## bare molybdenum(110), inhibitor layer of phenol (bound by phenol → C6H5O* + ½ H2), 1.54 nm² supercell, coverage of 0.7 molecules/nm²
r2SCAN+rVV10 results
work function: 4.27 eV

## gas-phase reaction WF6 + SiF(OH)(OSiH3)2 → W(OSiF(OSiH3)2)F5 + HF, second reactant: a molecular model of a silanol beside a fluoride; surface modeled: silica
PW6B95-D3(BJ)//ωB97X-D3(BJ) results
remark: not checked against measurements
activation enthalpy at 298 K (from separated reactants, singlet path): 49.1 kJ/mol

## underdense amorphous InGaZnO4 of density 4.75 g/cm³, O atom (bonded to 1 In, 1 Ga and 1 Zn at 1.86 to 2.15 Å), sample 1, generated by quenching, no defect introduced
LAK on r2SCAN geometries results
remark: such values missed their lab check; a learned potential made the glass
quadrupole coupling C_Q of ¹⁷O: -2.21 MHz

## wurtzite ZnO alloyed with Mg at 58.3% of the cation sites, relaxed lattice parameters and positions (zero stress), one Mg28Zn20O48 SQS, no configurational averaging
DFT (LDA) results
remark: the same calculation in r2SCAN+rVV10 missed its lab check
optical permittivity perpendicular to c: 3.54
optical permittivity along c: 3.63

## amorphous Si3N4 with 4.3 NH2 and 4.3 NH per nm², reaction N-H* + HfCp(OMe)3 → N-Hf(C5H5)(OMe)2* + MeOH (HfCp(OMe)3 = (cyclopentadienyl)trimethoxohafnium), 1.16 nm² cell
r2SCAN+rVV10 results
remark: one patch of a glass that a learned potential made; the slab has a lower form
H-O distance at the transition state (a bond that the reaction forms): 1.11 Å
Hf-N distance at the transition state (a bond that the reaction forms): 2.26 Å
N-H distance at the transition state (a bond that the reaction breaks): 1.42 Å
Hf-O distance at the transition state (a bond that the reaction breaks): 2.33 Å
lower bound on the transition state's imaginary frequency: 253 cm-1
zero-point correction to the transition-state energy (relative to the separated reactants): 0.01 eV

## alpha-GeTe, Ta(Ge) defect
hybrid DFT (HSE06) results
remark: a charge may not be stable; a further charge may be stable; this method missed its lab check
highest stable charge: 3 e

## gaseous Ni(acac), name: (acetylacetonato)nickel
ωB97M-V//ωB97X-D3(BJ) results
Ni 4s share of the extra electron's orbital in the relaxed anion: 61 %
share of the extra electron's orbital in the relaxed anion that lies outside the free atoms' occupied shells: 31 %
root-mean-square radius of the extra electron's orbital in the relaxed anion: 2.5 Å

## otherwise clean silicon (001) surface with 2×1 periodicity and a single tin atom immediately below the reaction site, reaction Cl* + H* → HCl(g) (recombinative desorption) at the two atoms of one dimer (Si-Cl and Si-H), surface supercell of 2.36 nm²
HSE06-D3(BJ)//r2SCAN+rVV10 results
remark: r2SCAN+rVV10 missed its lab check on barriers; the saddle may be that of another motion
activation barrier: 2.49 eV
reverse barrier (from the adsorbed products): 0.01 eV
overall barrier (largest rise from any state to a later one, desorption included): 2.79 eV

## C2H5* + O* → CH3CH* + OH* step on the (111) surface of Pt
r2SCAN+rVV10//rev-vdW-DF2 results
remark: the same calculation in rev-vdW-DF2 missed its lab check
activation barrier from the separately adsorbed reactants: 1.43 eV

## Ru-Al compound RuAl (space group Pm-3m, cubic), vacancy-mediated migration of Zn, Al-site substitutional–vacancy pair, vacancy also on the Al site
PBEsol on r2SCAN geometries results
remark: not checked against measurements; a structure wasn't relaxed in its final electronic state; an upper bound; activation energies built on it missed their lab check
migration barrier (in all three dimensions): 3.33 eV
top of the highest hop in which the guest moves (above the lowest guest-vacancy pair): 3.30 eV

## the gas-phase dissociative electron attachment e⁻ + SnMe2(NH2)2 → SnMe2(NH2) + NH2⁻
r2SCAN-D4//ωB97X-D3(BJ) results
remark: not checked against measurements
thermochemical threshold energy at 0 K: 2.41 eV

## zero-bias junction of w-Al0.75Y0.25N(0001) with Si-terminated NiSi2(111) on both sides, 8 cation planes thick, ordered alloy with zigzag chains of the rarer cation, fluorite-type NiSi2 strained to fit the film, abrupt single-domain model, planes counted from the interface that the polarization points away from
r2SCAN+rVV10 results
remark: not checked against measurements
density of states at the Fermi level in cation plane 7: 0.0030 per eV per cation
density of states at the Fermi level in cation plane 8: 0.025 per eV per cation

## Si (space group Fd-3m), interstitial Co at the 30° Shockley partial, Burgers vector 1/6⟨112⟩, line along ⟨110⟩, glide plane (111), core structure: glide set, with its core atoms paired along the line, one defect per 15.4 Å of line
DFT (r2SCAN) results
remark: not checked against measurements
transition level above the bulk valence band (0/-1, at the core): 0.53 eV
transition level above the bulk valence band (+1/0, in the bulk): 0.55 eV

## rutile TiO2, B(O) defect
DFT (r2SCAN) results
distance from the B atom to its nearest neighbour, O (charge +5): 1.48 Å
displacement of the B atom from the lattice site (charge +5): 1.79 Å
distance from the B atom to its nearest neighbour, O (charge +4): 1.47 Å
displacement of the B atom from the lattice site (charge +4): 1.80 Å

## unsupported 6-cation-layer HfO2 (-111) slab cleaved from the monoclinic P21/c phase, bare, doped with 1 Al for Hf and 1 interstitial H per 44 Å² cell, dopants in the middle layers
LDA on r2SCAN+rVV10 geometries results
remark: not checked against measurements
solution energy (taking up corundum and H2O and giving off monoclinic HfO2): 0.958 eV per Al
magnitude of the change on doping in the vacuum-level step: 0.25 eV

## gas-phase ion-pair formation e⁻ + Co(EtCp) → Co⁺ + EtCp⁻ + e⁻
B2GP-PLYP-D3(BJ)//ωB97X-D3(BJ) results
remark: not checked against measurements
thermochemical threshold energy at 0 K: 8.56 eV